{"compound": "W2C", "space_group": "Pbcn", "system": "V substituting for W, 1 in 16", "method": "DFT (r2SCAN)", "substitutional energy [eV]": -1.17}
{"compound": "B5N3P2", "space_group": "R3m, No. 160", "method": "DFT (r2SCAN)", "calculated highest occupied to lowest unoccupied eigenvalue gap [eV]": 0.198}
{"compound": "CuLi4Ni7", "space_group": "Pm, No. 6", "method": "DFT (PBEsol)", "formation energy per atom [eV/atom]": 0.02}
{"compound": "In2Sc3Te6", "space_group": "C2/m, No. 12", "system": "(110)-oriented surface, 11.9 Å film", "method": "hybrid DFT (HSE06)", "electron affinity χ [eV]": 4.58}
{"compound": "Ga10Sc8CaBa", "space_group": "I4/mmm, No. 139", "method": "PET-OMAD-S (machine-learned potential)", "formation energy per atom [eV/atom]": -0.56}
{"compound": "Pt3Ni2Pd4", "space_group": "Fmm2, No. 42", "method": "DFT (PBEsol)", "magnetic moment per atom [Bohr magnetons per atom]": 0.37}
{"compound": "CaH4O2Br2", "space_group": "C2/m, No. 12", "method": "DFT (PBEsol)", "mean atomic volume [A^3/atom]": 18.5}
{"compound": "MoW2Nb", "space_group": "Immm, No. 71", "system": "(010)-oriented surface, 9.0 Å film", "method": "DFT (r2SCAN)", "γ_surf [J/m²]": 3.13}
{"compound": "Al5GaP3As3", "space_group": "Pmm2, No. 25", "method": "hybrid DFT (HSE06)", "calculated widest band gap in the vicinity of the Fermi level [eV]": 2.027, "calculated highest occupied to lowest unoccupied eigenvalue gap [eV]": 2.027}
{"compound": "WBaO4", "space_group": "C2/c, No. 15", "method": "DFT (r2SCAN)", "cell length a [Å]": 7.994, "unit-cell parameter b [Å]": 12.66, "unit-cell parameter c [Å]": 5.653}
{"compound": "γ-CuTi-type AgTi", "method": "HSEsol", "D(E) averaged from about 0.4 eV below to about 0.4 eV above E_F [states/eV per atom]": 0.314}
{"compound": "Mo2MnV2Co", "space_group": "C2/m", "method": "LDA (VWN)", "remark": "doubtful: it includes the strain energy of another functional's geometry", "mixing enthalpy with respect to R-3m Mo2Mn3Co and R-3m Mo2V3Co [meV per atom]": -32.58}
{"compound": "Rb2MoO2S2", "space_group": "C2/c", "system": "(001) surface, 12.7 Å film", "method": "r2SCAN+SOC", "calculated direct gap E_g,dir [eV]": 2.679}
{"compound": "AlCuCoTi", "space_group": "F-43m, No. 216", "system": "Hf incorporated on the Ti sublattice (Hf_Ti), 1 in 8", "method": "DFT-LDA", "D(E) averaged from about 0.4 eV below to about 0.4 eV above E_F [states/eV per atom]": 0.754}
{"compound": "InAu3Sc2", "space_group": "P-3m1, No. 164", "system": "(10-10)-oriented surface, 12.3 Å film", "method": "DFT (PBEsol)", "WF [eV]": 4.07}
{"compound": "Sr4SiGeF16", "space_group": "C2/m, No. 12", "method": "MS0", "remark": "doubtful: it includes the strain energy of another functional's geometry", "formation energy per atom [eV/atom]": -3.48}